Calculated properties

| formula | symmetry | system | method | remark | result |
|---|---|---|---|---|---|
| clean CoO(100) surface | - | reaction Co* + BBr3(g) → [1 B in Co's place, with 1 Br adsorbed]* + CoBr2(g) at a top Co atom (originally bonded to 5 O), lateral cell area of 1.42 nm² | RPBE//r2SCAN+rVV10 | not checked against measurements | calculated reaction energy of the conversion reaction -2.17 eV |
| pristine Mo(110) | - | reaction Mo(NtBu)2(NMe2)2 → Mo(NtBu)(NMe2)2* + NtBu* (Mo(NtBu)2(NMe2)2 = bis(tert-butylimido)bis(dimethylamido)molybdenum) at a full inhibitor layer of aniline (bound by aniline → C6H6N* + ½ H2; 2.6 per nm²), 1.54 nm² supercell, gas pressure 10 Pa | transition-state theory on rev-vdW-DF2//r2SCAN+rVV10 | not checked against measurements; from a constrained structure, not a true saddle; its electronic state is in doubt; the final products' energy is unknown; with estimated vibrations | log10 of the net turnover frequency in s⁻¹ at 150 °C, neglecting competing reactions -84.1; log10 of the net turnover frequency in s⁻¹ at 250 °C, neglecting competing reactions -69.2; log10 of the net turnover frequency in s⁻¹ at 350 °C, neglecting competing reactions -59.1 |
| WO2Br* → WO2* + Br* on W(110) | - | - | optB88-vdW//rev-vdW-DF2 | the same calculation in rev-vdW-DF2 missed its lab check; an earlier saddle may be higher | activation energy (E_a) relative to the adsorbed reactant state 0.34 eV |
| metathesis reaction Zn(CH3)2 + BH3 → ZnH(CH3) + BH2CH3 in the gas phase | - | - | PW6B95-D3(BJ)//ωB97X-D3(BJ) | not checked against measurements | reaction enthalpy ΔH_r (298 K) -29.5 kJ mol⁻¹ |
| bilayer of α-In2Se3 (fourfold side down) on α-In2Se3 (fourfold side up) midway between AcBbA BaAcB and AcBbA CbBaC stacking | - | site order: bottom to top, uppercase = anion | optB86b-vdW | not checked against measurements; sensitive to the choice of valence shells | energy relative to AcBbA BaAcB stacking 16.33 meV per unit cell; vertical separation between the closest atomic planes of neighboring layers 3.164 angstrom |
| gas-phase dissociative ionization e⁻ + AsCl2(NEtMe) → AsCl(NEtMe)⁺ + Cl + 2 e⁻ | - | - | CCSD(T)//ωB97X-D3(BJ) | not checked against measurements | 0 K thermochemical threshold energy 9.96 eV |
| clean GaAs(001)-β2(2×4) | - | reaction H2O(g) → OH* + H* (dissociative adsorption) at the two atoms of one dimer (bare As and bare As), top-layer dimer, 2.55 nm² cell | transition-state theory on r2SCAN+rVV10 | this method missed its lab check on barriers | log10 of the rate in s⁻¹ per unoccupied site for gas-phase reactant at 1 Torr crossing the barrier at 400 °C -12.2; log10 of the rate in s⁻¹ per unoccupied site for gas-phase reactant at 1 Torr crossing the barrier at 550 °C -9.4; log10 of the rate in s⁻¹ per unoccupied site for gas-phase reactant at 1 Torr crossing the barrier at 700 °C -7.4; log10[k(400 °C)/s⁻¹], starting from the adsorbed state -8.0; log10[k(550 °C)/s⁻¹], starting from the adsorbed state -4.1; log10[k(700 °C)/s⁻¹], starting from the adsorbed state -1.4 |
| one Sb atom on free-standing pristine monolayer 1H-MoTe2 | - | where it lands, in a periodic sheet of 63 atoms | r2SCAN+rVV10 | - | E_HOMO vs. vacuum level on the side with the atom -4.59 eV; bottom empty electronic level, measured from the vacuum level on the side where the atom sits -4.13 eV |
| dissociation of adsorbed cyclo[C(CH2CH3)(SiCl)CHCHCHCH] into adsorbed EtCp and SiCl on the Si-terminated IrSi(011) surface (lattice parameters b < a < c) | - | - | r2SCAN+rVV10//rev-vdW-DF2 | the same calculation in rev-vdW-DF2 missed its lab check | activation energy (E_a) relative to the adsorbed reactant state 0.52 eV |
| an extra Pt atom in amorphous TiN | - | relaxed from the largest voids, mean over sites | r²SCAN | a learned potential made the glass | Bader charge of Pt at the transition state of the easiest hop -1.13 e; Bader volume of Pt at the saddle point of the lowest-barrier hop 24.9 Å3; m_Pt at the transition state (TS) of the lowest-barrier hop 0.0 μB; nearest-neighbour distance of Pt at the saddle point of the lowest-barrier hop 2.24 angstrom |
| isolated slab with 6 metal-atom layers built from bulk P21/c Hf0.5Zr0.5O2 in the (001) orientation | - | hafnium and zirconium occupying alternate planes, 1 HF added to each face of the 27 Å² cell | LDA on r2SCAN+rVV10 geometries | not checked against measurements; sensitive to the arrangement of H | absolute value of the vacuum-level discontinuity across the film 0.09 eV |
| isolated system of one neutral lithium atom and one neutral thallium atom | - | Φ = V/V_C, with V_C the bare-nucleus Coulomb repulsion, lowest electronic state found | scalar-relativistic r2SCAN | not checked against measurements | screening function χ at an internuclear separation of 0.125 Å 0.356; screening function χ at an internuclear separation of 0.15 Å 0.303; screening function χ at an internuclear separation of 0.2 Å 0.224; screening function χ at an internuclear separation of 0.25 Å 0.173; screening function χ at an internuclear separation of 0.3 Å 0.138; screening function χ at an internuclear separation of 0.35 Å 0.111 |
| amorphous indium gallium zinc oxide with an atomic ratio of In:Ga:Zn = 2:3:1 | - | O atom (bonded to 2 In and 2 Ga; 3.05 Å from the defect) at an O vacancy holding two H (charge +2; as one H on metal and a hydroxyl; the missing O was bonded to 1 In and 2 Ga; nearest metals Ga at 2.0 Å, In at 2.0 Å, Ga at 2.5 Å, Zn at 3.5 Å and Ga at 3.5 Å) | HSE06 on r2SCAN geometries | such values missed their lab check; a learned potential made the glass | ¹⁷O quadrupolar coupling constant C_Q 2.84 MHz |
| V_O + N near the interface of a-Al2O3 on bixbyite In2O3(001) | - | in the amorphous Al2O3, 5.2 Å away from interface 1 | HSE | one site in one model; shallow levels aren't counted; the passivant doesn't stay bonded at the defect; includes a wider rearrangement of the stack | energetically favoured defect charge with the Fermi level at the VB edge of bixbyite-type In2O3 4 e; q_stable (E_F = E_CBM of bixbyite In2O3) -1 e |
| 2H-MoS2 (P63/mmc) with P on 6.25% of the S sites (2.3×10²¹ cm⁻³) | - | bulk layered crystal, periodic array of neutral dopants, at the undoped r2SCAN+rVV10 lattice, no spin-orbit coupling | HSE06 on r2SCAN+rVV10 geometries | this method missed its lab check | computed E_g(doped) − E_g(undoped), taken between host-like band edges -0.406 eV |
| ZrSi (zirconium silicide) | Cmcm | exchange of a host Zr atom with a neighboring Zr vacancy, jump distance 3.38 Å, fractional displacement (-0.5, -0.21, -0.5) | RPBE + a wind-force scattering model | the same calculation in r2SCAN missed its lab check; its sign is often wrong in transition metals | electron-wind parameter K = ρZ_wind for I ∥ jump vector, counted negative when the wind drives the atom along the electron flow 162 micro-ohm cm |